First-principles data

Calculations on gaseous Ir(CO)(NH3) (name: ammine(carbonyl)iridium) with G0W0@ωB97X-D3(BJ)//ωB97X-D3(BJ) (remark: not checked against measurements) yield a BE of occupied level 7 (levels counted from the highest, degeneracies grouped) of 13.3 eV, a BE of occupied level 8 (levels counted from the highest, degeneracies grouped) of 14.5 eV, a BE of occupied level 9 (levels counted from the highest, degeneracies grouped) of 15.7 eV, a BE of occupied level 10 (levels counted from the highest, degeneracies grouped) of 18.0 eV, a BE of occupied level 11 (levels counted from the highest, degeneracies grouped) of 18.6 eV and a BE of occupied level 12 (levels counted from the highest, degeneracies grouped) of 29.8 eV.
With G0W0@ωB97X-D3(BJ)//ωB97X-D3(BJ), we obtain for gaseous WCl5(OMe2) (name: pentachloro(dimethyl ether)tungsten) (remark: not checked against measurements) a BE of occupied level 7 (levels counted from the highest, degeneracies grouped) of 12.6 eV, a BE of occupied level 8 (levels counted from the highest, degeneracies grouped) of 12.9 eV, a BE of occupied level 9 (levels counted from the highest, degeneracies grouped) of 13.0 eV, a BE of occupied level 10 (levels counted from the highest, degeneracies grouped) of 13.3 eV, a BE of occupied level 11 (levels counted from the highest, degeneracies grouped) of 13.5 eV and a BE of occupied level 12 (levels counted from the highest, degeneracies grouped) of 13.5 eV.
With G0W0@ωB97X-D3(BJ)//ωB97X-D3(BJ), we obtain for gaseous SiEt3 (name: triethylsilicon) (remark: not checked against measurements) a BE of occupied level 7 (levels counted from the highest, degeneracies grouped) of 13.0 eV, a BE of occupied level 8 (levels counted from the highest, degeneracies grouped) of 13.3 eV, a BE of occupied level 9 (levels counted from the highest, degeneracies grouped) of 13.6 eV, a BE of occupied level 10 (levels counted from the highest, degeneracies grouped) of 14.5 eV, a BE of occupied level 11 (levels counted from the highest, degeneracies grouped) of 15.0 eV and a BE of occupied level 12 (levels counted from the highest, degeneracies grouped) of 15.3 eV.
Calculations on gaseous Zn(tBu) (name: (tert-butyl)zinc) with G0W0@ωB97X-D3(BJ)//ωB97X-D3(BJ) (remark: not checked against measurements) yield a BE of occupied level 7 (levels counted from the highest, degeneracies grouped) of 15.0 eV, a BE of occupied level 8 (levels counted from the highest, degeneracies grouped) of 15.2 eV, a BE of occupied level 9 (levels counted from the highest, degeneracies grouped) of 15.4 eV, a BE of occupied level 10 (levels counted from the highest, degeneracies grouped) of 16.0 eV, a BE of occupied level 11 (levels counted from the highest, degeneracies grouped) of 16.1 eV and a BE of occupied level 12 (levels counted from the highest, degeneracies grouped) of 16.2 eV.
Calculations on gaseous Fe(CO)4(N2) (name: tetracarbonyl(dinitrogen)iron) with G0W0@ωB97X-D3(BJ)//ωB97X-D3(BJ) (remark: not checked against measurements) yield a BE of occupied level 7 (levels counted from the highest, degeneracies grouped) of 16.5 eV, a BE of occupied level 8 (levels counted from the highest, degeneracies grouped) of 17.0 eV, a BE of occupied level 9 (levels counted from the highest, degeneracies grouped) of 17.3 eV, a BE of occupied level 10 (levels counted from the highest, degeneracies grouped) of 18.9 eV, a BE of occupied level 11 (levels counted from the highest, degeneracies grouped) of 19.5 eV and a BE of occupied level 12 (levels counted from the highest, degeneracies grouped) of 20.8 eV.
With G0W0@ωB97X-D3(BJ)//ωB97X-D3(BJ), we obtain for gaseous AsH2(SMe) (name: (methanethiolato)arsine) a BE of occupied level 7 (levels counted from the highest, degeneracies grouped) of 19.0 eV.
Calculations on gaseous TiCl4(NCMe) (name: (acetonitrile)tetrachlorotitanium) with G0W0@ωB97X-D3(BJ)//ωB97X-D3(BJ) (remark: not checked against measurements) yield a BE of occupied level 7 (levels counted from the highest, degeneracies grouped) of 13.1 eV, a BE of occupied level 8 (levels counted from the highest, degeneracies grouped) of 14.1 eV, a BE of occupied level 9 (levels counted from the highest, degeneracies grouped) of 16.2 eV, a BE of occupied level 10 (levels counted from the highest, degeneracies grouped) of 17.2 eV, a BE of occupied level 11 (levels counted from the highest, degeneracies grouped) of 18.6 eV and a BE of occupied level 12 (levels counted from the highest, degeneracies grouped) of 24.3 eV.
Calculations on gaseous HfEt(NMe2) (name: (dimethylamido)(ethyl)hafnium) with G0W0@ωB97X-D3(BJ)//ωB97X-D3(BJ) (remark: not checked against measurements; the spin-orbit correction may lower a closed shell slightly too much) yield a BE of occupied level 7 (levels counted from the highest, degeneracies grouped) of 13.3 eV, a BE of occupied level 8 (levels counted from the highest, degeneracies grouped) of 14.2 eV, a BE of occupied level 9 (levels counted from the highest, degeneracies grouped) of 14.9 eV, a BE of occupied level 10 (levels counted from the highest, degeneracies grouped) of 15.2 eV, a BE of occupied level 11 (levels counted from the highest, degeneracies grouped) of 15.6 eV and a BE of occupied level 12 (levels counted from the highest, degeneracies grouped) of 15.9 eV.
Calculations on gaseous TiF4(NH3) (name: amminetetrafluorotitanium) with G0W0@ωB97X-D3(BJ)//ωB97X-D3(BJ) (remark: not checked against measurements) yield a BE of occupied level 7 (levels counted from the highest, degeneracies grouped) of 18.6 eV, a BE of occupied level 8 (levels counted from the highest, degeneracies grouped) of 29.7 eV, a BE of occupied level 9 (levels counted from the highest, degeneracies grouped) of 35.5 eV and a BE of occupied level 10 (levels counted from the highest, degeneracies grouped) of 36.1 eV.
Calculations on gaseous Co(OAc)3 (name: tris(acetato)cobalt) with G0W0@ωB97X-D3(BJ)//ωB97X-D3(BJ) (remark: not checked against measurements) yield a BE of occupied level 7 (levels counted from the highest, degeneracies grouped) of 12.3 eV, a BE of occupied level 8 (levels counted from the highest, degeneracies grouped) of 13.0 eV, a BE of occupied level 9 (levels counted from the highest, degeneracies grouped) of 13.8 eV, a BE of occupied level 10 (levels counted from the highest, degeneracies grouped) of 14.3 eV, a BE of occupied level 11 (levels counted from the highest, degeneracies grouped) of 14.7 eV and a BE of occupied level 12 (levels counted from the highest, degeneracies grouped) of 15.9 eV.
Calculations on gaseous Mo(CO)5(SMe2) (name: pentacarbonyl(dimethyl sulfide)molybdenum) with G0W0@ωB97X-D3(BJ)//ωB97X-D3(BJ) (remark: not checked against measurements) yield a BE of occupied level 7 (levels counted from the highest, degeneracies grouped) of 14.1 eV, a BE of occupied level 8 (levels counted from the highest, degeneracies grouped) of 14.8 eV, a BE of occupied level 9 (levels counted from the highest, degeneracies grouped) of 15.1 eV, a BE of occupied level 10 (levels counted from the highest, degeneracies grouped) of 15.3 eV, a BE of occupied level 11 (levels counted from the highest, degeneracies grouped) of 15.3 eV and a BE of occupied level 12 (levels counted from the highest, degeneracies grouped) of 15.6 eV.
Calculations on gaseous Sr(O2CH) (name: (formato)strontium) with G0W0@ωB97X-D3(BJ)//ωB97X-D3(BJ) (remark: not checked against measurements) yield a BE of occupied level 7 (levels counted from the highest, degeneracies grouped) of 19.7 eV, a BE of occupied level 8 (levels counted from the highest, degeneracies grouped) of 30.0 eV and a BE of occupied level 9 (levels counted from the highest, degeneracies grouped) of 32.9 eV.
With G0W0@ωB97X-D3(BJ)//ωB97X-D3(BJ), we obtain for gaseous Ru(allyl)Cl(CO)2 (name: (allyl)dicarbonylchlororuthenium) (remark: not checked against measurements) a BE of occupied level 7 (levels counted from the highest, degeneracies grouped) of 12.2 eV, a BE of occupied level 8 (levels counted from the highest, degeneracies grouped) of 14.1 eV, a BE of occupied level 9 (levels counted from the highest, degeneracies grouped) of 15.5 eV, a BE of occupied level 10 (levels counted from the highest, degeneracies grouped) of 16.0 eV, a BE of occupied level 11 (levels counted from the highest, degeneracies grouped) of 16.4 eV and a BE of occupied level 12 (levels counted from the highest, degeneracies grouped) of 17.1 eV.